Calculated properties

- corundum-type In2O3 (space group R-3c), (0001) surface, ending in In over 3 O, from the bulk band edges: HSE06 conduction band minimum below the vacuum level 4.60 eV; vs measured: In2O3 (Ia-3): electron affinity 4.5 eV
- AgMnSnS4 (space group Imma), (001) surface, ending in Ag over 2 S, from the bulk band edges: r²SCAN conduction band minimum below the vacuum level 5.25 eV
- příbramite (CuSbSe₂), (001)-oriented surface, terminated by CuSe over Se, from the bulk band edges: HSE06 conduction band minimum below the vacuum level 4.69 eV; vs measured: CuSbSe2 (Pnma): electron affinity 3.84 eV (hydrazine solution-processed film, from valence band edge plus gap)
- Bi₂MgNi₂Zr(110) surface (space group I4̄2d, No. 122), terminated by Bi2MgNi2Zr over Bi2MgNi2Zr, from the bulk band edges: HSE06 conduction band minimum below the vacuum level 3.52 eV
- Ir₂O₁₂Y₅(001) surface (space group C2/m, No. 12), terminated by half a plane of Ir over 2 O, from the bulk band edges: r²SCAN conduction band minimum below the vacuum level 5.59 eV
- FeGaNd₃Se₇(112̄0) surface (space group P6₃, No. 173), terminated by Nd over Nd and Se, from the bulk band edges: r²SCAN (remark: 4f levels left out) conduction band minimum below the vacuum level 2.90 eV
- ordered Ba₀.₅Sr₀.₅O₂(010) surface (space group C2/m, No. 12), terminated by BaSrO₄ over BaSrO₄, from the bulk band edges: HSE06 conduction band minimum below the vacuum level -0.17 eV
- Cu₂O₄Sr(001) surface (space group I4₁/a, No. 88), terminated by half a plane of Cu over 2 O, from the bulk band edges: r²SCAN conduction band minimum below the vacuum level 4.26 eV
- Mn₂O₈P₂Sr(100) surface (space group P1̄, No. 2), terminated by Sr over Mn, from the bulk band edges: r2SCAN+U conduction band minimum below the vacuum level 1.46 eV
- Rb5GeP3 (space group Pnma), (100) surface, ending in Rb over Rb, from the bulk band edges: HSE06 (remark: The ionisation energy lies outside the usual range, so it may be wrong) conduction band minimum below the vacuum level 0.34 eV
- Br₄Cs₂Mn(001) surface (space group Pnma, No. 62), terminated by Cs over 2 Br, from the bulk band edges: r2SCAN+U+rVV10 conduction band minimum below the vacuum level 1.60 eV
- ScIn(PO4)2 (space group I-4m2), (110) surface, ending in 2 O over InP, from the bulk band edges: r²SCAN conduction band minimum below the vacuum level 3.61 eV
- P₄PdSi₃(102) surface (space group I4̄2m, No. 121), terminated by P4PdSi3 over P4PdSi3, from the bulk band edges: r²SCAN conduction band minimum below the vacuum level 4.94 eV
- O₅Te₂(102) surface (space group P2₁, No. 4), terminated by TeO over 3 O, from the bulk band edges: r²SCAN conduction band minimum below the vacuum level 4.89 eV
- C₂H₈Cl₂CuN₄(100) surface (space group C2/c, No. 15), terminated by H over H, C, H, H and H, from the bulk band edges: HSE06 conduction band minimum below the vacuum level 3.11 eV
- C₂FeMgO₆(011) surface (space group P1̄, No. 2), terminated by 2 O over MgFeC₂O₂, from the bulk band edges: HSE06 conduction band minimum below the vacuum level 2.21 eV
- SrAl12O19 (space group P63/mmc), (10-12) surface, ending in O (out of AlO) over half a plane of Al, AlO, O, 3 Al, Al2O8, O, 5 O, Sr, Al (out of AlO) and Al3O2, from the bulk band edges: HSE06 conduction band minimum below the vacuum level 0.69 eV
- LaMnN₂(001) surface (space group Pmmn, No. 59), terminated by N over La, from the bulk band edges: r²SCAN conduction band minimum below the vacuum level 2.17 eV
- In2SeS2 (space group I41md), (110) surface, ending in In over half a plane of S and Se, from the bulk band edges: r2SCAN+rVV10 conduction band minimum below the vacuum level 3.95 eV
- CuPt-ordered Ga₀.₅Al₀.₅As(112̄0) surface, terminated by GaAlAs₂ over GaAlAs₂, from the bulk band edges: HSE06 conduction band minimum below the vacuum level 3.81 eV
- B₁₂H₁₂Rb₂(111) surface (space group Fm3̄, No. 202), terminated by 3 H over Rb, from the bulk band edges: HSE06 conduction band minimum below the vacuum level 0.81 eV
- ordered Ga₀.₅Al₀.₅Sb(100) surface (space group P4̄m2, No. 115), terminated by AlSb over GaSb, from the bulk band edges: HSE06 conduction band minimum below the vacuum level 3.89 eV
- GeOSe₂Sr(011) surface (space group P2₁2₁2₁, No. 19), terminated by Sr over Se, from the bulk band edges: HSE06 conduction band minimum below the vacuum level 1.41 eV
- AuInSe2 (space group I-42m), (105) surface, ending in Se over Au and In, from the bulk band edges: HSE06 conduction band minimum below the vacuum level 3.90 eV